crystal; symmetry; case; functional; remark; ionization energy [eV]
BaSe₂S; P4̄2₁m; (100) facet, 7.1 Å slab; HSE03; -; 5.62
Cs₂NiBr₅; I4mm; (100) facet, 11.3 Å slab; vdW-DF-C09; -; 5.61
Sr₂TaN₃; C2/c; (001) facet, 6.2 Å slab; r²SCAN; -; 3.87
Cs₂UO₄ (cesium uranate); I4/mmm; (100) facet, 4.4 Å slab; r²SCAN; -; 3.82
HfZr₃S₈; R3̄m; atomically thin sheet, 3-layer-thick film; rVV10; -; 6.50
Mo₂SeTe₃; C2/m; atomically thin sheet, 1-layer; LDA; doubtful; 5.11
InGa₂As₂Sb; I4̄m2; (100) facet, 4.2 Å slab; r²SCAN; -; 5.07
TiRuO₃; P2₁/m; (100) facet, 10.4 Å slab; PBEsol; -; 5.50
TaOI2; -; sheet; PBEsol; -; 4.99
Ca₄ZnO₅; I4; (110) facet, 10.4 Å slab; LDA; -; 4.00
NaAg₄Cl₅; I4/mmm; (100) facet, 7.7 Å slab; vdW-DF-cx; -; 5.44
Si4CGe3; P3m1; (11-20) surface, 9.2 Å film; vdW-DF2; -; 5.10
Y₃Sc₂AlN₆; C2/m; (010) facet, 14.7 Å slab; r²SCAN; -; 2.88
Li₂TaO₃; C2/m; (010) facet, 8.8 Å slab; r²SCAN; -; 4.06
Ga2TeS; C2/m; sheet, 2 layers; MGGAC; -; 5.86
CsRhSe₂; P3̄m1; (112̄0) facet, 9.7 Å slab; rev-vdW-DF2; -; 3.15